Compound, Symmetry, Theory, Result
MgO6V2, "C2/c, #15", r2SCAN+U, optical permittivity ε_opt 3.65; frequency of the lowest-lying optical mode 75 cm⁻¹; ω_max(Γ) with LO–TO splitting 1053 cm⁻¹; refractive index for light polarised along the slowest principal axis 2.05; largest principal value of Z*(V) 5.77 e
CsNaO2, P63/mmc, r2SCANh, optical permittivity ε_opt 2.80; lowest optical phonon frequency at Γ 39 cm⁻¹; ω_max(Γ) with LO–TO splitting 848 cm⁻¹
chalcopyrite MgSiAs2, I-42d, r2SCANh, optical permittivity ε_opt 8.26; lowest optical phonon frequency at Γ 88 cm⁻¹; ω_max(Γ) with LO–TO splitting 423 cm⁻¹
Cu2SiSe2S, Cmc21, B3LYP, optical permittivity ε_opt 7.20; lowest optical phonon frequency at Γ 55 cm⁻¹; ω_max(Γ) with LO–TO splitting 462 cm⁻¹
Nb3O6Ti, "R-3, #148", DFT-HSE06, optical permittivity ε_opt 7.33; lowest optical phonon frequency at Γ 146 cm⁻¹; ω_max(Γ) with LO–TO splitting 792 cm⁻¹
N2O11Zr7, "P1, #1", DFT-r2SCAN, optical permittivity ε_opt 5.54; frequency of the lowest-lying optical mode 82 cm⁻¹; ω_max(Γ) with LO–TO splitting 784 cm⁻¹; refractive index for light polarised along the slowest principal axis 2.37; largest principal value of Z*(Zr) 6.99 e
Cu4HfTe4, "P-43m, #215", DFT-r2SCAN, "optical permittivity ε_opt 9.42; lowest optical phonon frequency at Γ 62 cm⁻¹; ω_max(Γ) with LO–TO splitting 229 cm⁻¹; mean polar phonon frequency 138 cm⁻¹; minimum principal static dielectric constant ε_s,min 10.1"
BiCaO5Ta, "Pbca, #61", r2SCANh, optical permittivity ε_opt 4.23; lowest optical phonon frequency at Γ 39 cm⁻¹; ω_max(Γ) with LO–TO splitting 827 cm⁻¹